When a Re-for-Ga substitution in luzonite Ga$_{0.75}$Al$_{0.25}$As [P$\bar{4}$3m] (an ordered alloy, in the growth that favours it most, with chemical potentials relative to the elements of 0 eV for Re and -0.75 eV for Ga) is calculated with r2SCAN with HSE06 band edges (remark: the defect may not keep this charge in a larger cell; not checked against measurements), the E$_{f}$(q = +3, E$_{F}$ = E$_{VBM}$) is 2.85 eV and the E$_{f}$(q = -2, E$_{F}$ = E$_{VBM}$) is 6.21 eV.
When an O atom (bonded to 2 Ga and 1 Zn at 1.84 to 1.96 Å) in amorphous 3:1:1 indium-gallium-zinc oxide (defect-free, quenched sample 6) is calculated with r2SCAN with semicore states (remark: such values missed their lab check; a learned potential made the glass), the oxygen-17 quadrupolar coupling C_Q is 6.01 MHz.
We ran DFT-HSE06 on an O atom (bonded to 2 Ga at 1.81 to 1.82 Å with an angle of 110°; 3.7 Å from the defect's centre; 4.4 Å into the amorphous InGaZnO4 from the interface) at a Ga vacancy with added 2 H (charge -1; 4.0 Å into the amorphous InGaZnO4 from the interface) in a stack of amorphous HfO$_{2}$ film on amorphous InGaZnO$_{4}$ (remark: one small model of the interface; includes a wider rearrangement of the stack; the passivant doesn't stay bonded at the defect) and found that its ground-state intrinsic atomic orbital charge q$_{IAO}$ of O is -0.82 e.
We ran DFT-PBEsol on the band of the bend of OH bonded to Si (mixed with the Si-O stretch of OH bonded to Si; motion of the slab's own bonds; the lower in wavenumber of 2 such; 3 modes per cell) at the reacting site after the step Zn-O-H* + HfCl4 → Zn-O-HfCl3* + HCl (earlier: ZnMe2 binds at O-H and loses Me as CH4, then H2O replaces the grafted group's Me with OH, releasing CH4) on α-cristobalite SiO2(101) with 4.9 single silanols per nm² (1.6 nm² cell) (remark: not checked against measurements; the product may have lower forms; rough, from few k-points) and found that its in-plane IR intensity per cell (x + y) is 210 km/mol.
We ran r2SCAN+rVV10//rev-vdW-DF2 on the reaction Al(CH3)3* → Al(CH3)2* + CH3* on Al-terminated Al3Ti(110) precovered with 3.6 CH3CH(CH3)O per nm² (1.4 nm² cell) (remark: the same calculation in rev-vdW-DF2 missed its lab check on clean surfaces' barriers; the saddle has no imaginary mode on a rigid slab; the layer rearranges into a higher form than its reference, and a lower one may exist) and found that its transition-state energy relative to the gas-phase reactant is 0.07 eV.
When intergranular chlorine diffusion along the Σ3(112)[1$\bar{1}$0] symmetrical tilt boundary in fcc iridium is calculated with DFT-r2SCAN (remark: this method missed its lab check), the Q = E$_{f}$ + E$_{m}$ along [1$\bar{1}$0] (E$_{f}$ = 0 if no defect must form) is 2.72 eV, the Q = E$_{f}$ + E$_{m}$ along [11$\bar{1}$] (E$_{f}$ = 0 if no defect must form) is 2.83 eV, the minimum activation energy over directions, referenced to bulk diffusion is -0.47 eV and the activation energy in the easiest direction minus the bulk value, plus the segregation energy is -1.99 eV.
When the reaction Ru(PhEt)(chd)* → Ru(cyclo[C(CH2CH2)CHCHCHCHCH])(chd)* + H* on Ru(10-15) precovered with 1.2 PhEt per nm² (1.69 nm² cell, PhEt: ethylbenzene, chd: 1,3-cyclohexadiene) is calculated with harmonic transition-state theory on r2SCAN+rVV10//rev-vdW-DF2 (remark: the same calculation in rev-vdW-DF2 missed its lab check on clean surfaces' barriers; an adsorbate's ring lies on the surface, and has nearly left its metal; may be too fast, as any rise to the separated fragments isn't counted), the log10 k$_{fwd}$ (s⁻¹) at 200 °C is 3.4, the log10 k$_{fwd}$ (s⁻¹) at 300 °C is 5.0 and the log10 k$_{fwd}$ (s⁻¹) at 400 °C is 6.1.
We ran DFT-HSE06 on interstitial hydrogen close to the interface between Al$_{2}$SiO$_{5}$ and GaN(0001) (2.8 Å into the amorphous Al2SiO5 from interface 2, the N face, (000-1), of GaN against Al2SiO5, bonded to 1 O at charge +1, bonded to 1 Al at charge -1) (remark: one site in one model; this method missed its lab check) and found that its isotropic HFCC (1H) of the atom with the largest spin population, charge state 0 is 1436.7 MHz.